Simulation summary

Compound & Method & Remark & Adatom binding energy relative to the free atom (negative = bound) [eV] \\
\hline
one Ru adatom on strained Pt(111) (ε$_{xx}$ = ε$_{yy}$ = +1.5%) & RPBE & the same calculation in r2SCAN+rVV10 missed its lab check on metal adatoms; the program warned about an electronic state & -4.292 \\